* trigonal CsLiGeF6 in P312, biaxially strained by -3% in the (0001) plane: HSE (remark: without LO-TO splitting) ω_max(Γ) 621 1/cm
* monoclinic WTeSe4 in P2/m: LDA density of states within about 0.4 eV of the Fermi energy 0.490 states/eV per atom